crystal & symmetry & method & net magnetization [μB per atom] \\
\hline
rhombohedral ordered K$_{0.5}$Na$_{0.5}$NbO$_3$ & R3 & r²SCAN & 0.00 \\
Ti5Ru5Sb & P3m1 & r²SCAN+rVV10 & 0.00 \\